DFT results

With PBE, we obtain for a 2D sheet of WSSe (under an in-plane biaxial strain of -0.5%) an E$_{vac}$ − E$_{CBM}$ of 3.68 eV. With HSE06@PBE, we obtain for a 2D sheet of TeI (under an in-plane biaxial strain of +1.5%) an E$_{vac}$ − E$_{CBM}$ of 4.36 eV.